Calculated properties

crystal  space group  case  functional  remark  result
AlSnCu intermetallic  #46  -  r2SCAN meta-GGA  -  D(E) averaged from about 0.4 eV below to about 0.4 eV above EF 0.296 states/eV per atom; highest Γ-point phonon frequency of the simulation cell 232.3 cm⁻¹; ΔH_mix relative to Al2Cu (I4/mcm) and Sn2Cu (I4/mcm) 60.63 meV atom⁻¹
magnesium cadmium oxide (MgCd2O3)  #164  -  r2SCAN meta-GGA  without LO-TO splitting  ω_max(Γ) 522 cm⁻¹
gallium aluminum phosphide (Ga2AlP3)  #119  at 1.5 GPa  M08-HX  -  calculated E_gap 4.00 eV
Ir2CuAl intermetallic  #123  -  DFT (PBEsol)  -  Debye temperature ΘD from the average sound velocity 377.0 K
Nb2Mo  I4/mmm  -  DFT (PBEsol)  without LO-TO splitting  ω_max(Γ) 226 cm⁻¹
rubidium zinc arsenide (Rb4ZnAs2)  #166  -  PET-MAD-S 1.6 (machine-learned potential)  -  E_form -0.58 eV atom⁻¹
zinc tungsten fluoride (ZnWF6)  #149  -  MS-PBEl  doubtful: a missing or small moment may come from starting with too little spin, or none  E_form -1.98 eV atom⁻¹
MoPd3 intermetallic  #166  +6.75% shear strain between [1-100] and [11-20]  HSE06 hybrid DFT  -  calculated E_gap 0.00 eV